| formula | space group | case | theory | remark | result |
|---|---|---|---|---|---|
| m-hafnium dioxide | - | O-site Se (Se$_{\mathrm{O}}$), on the O site with 3 Hf neighbours at a mean 2.08 Å, net spin 0 μB at charge +2 and 1 μB at charge +1 | HSE06 | it has rearranged away from the named sites; one charge is never the lowest (negative U); from an extrapolated curve; such barriers missed their lab check, and real ones can be far lower | classical barrier to electron trapping by the defect in charge state +2, from configuration-coordinate curves 0.20 eV |
| β-trisilicon tetranitride | P6$_3$/m | Si–vacancy complex (Si$_{\mathrm{N}}$–V$_{\mathrm{N}}$), on the N site with 3 Si neighbours at a mean 1.73 Å and the N site with 3 Si neighbours at a mean 1.74 Å, net spin 0 μB at charge +2 and 1 μB at charge +1, in a metastable form at charge +2 | HISS | from an extrapolated curve; such barriers missed their lab check, and real ones can be far lower | classical barrier to electron trapping by the defect in charge state +2, from configuration-coordinate curves 2.49 eV |
| diamond cubic Si | Fd-3m | interstitial Re, net spin 0 μB at charge +1 and 1 μB at charge 0 | HSE06 | from an extrapolated curve; such barriers missed their lab check, and real ones can be far lower | classical barrier to electron trapping by the defect in charge state +1, from configuration-coordinate curves 1.40 eV |
| sapphire (aluminium oxide) | - | interstitial Ir (Ir$_{\mathrm{i}}$), net spin 0 μB at charge +3 and 1 μB at charge +2, in a metastable form at charge +2 | HISS | the same atoms are lower as another defect; from an extrapolated curve; such barriers missed their lab check, and real ones can be far lower | classical barrier to electron trapping by the defect in charge state +3, from configuration-coordinate curves 0.73 eV |